Calculated properties

Task: estimate the DFT-r2SCAN result for the (Mg_Ti + Vac_O) complex in rutile titanium(IV) oxide (charge 0, atom: Ti with 5 O at 1.77 to 1.93 Å, 2.3 Å from the defect).
Answer: ground-state partial charge on titanium from Bader analysis 2.26 e and Δq_Bader(Ti) relative to the pristine bulk -0.08 e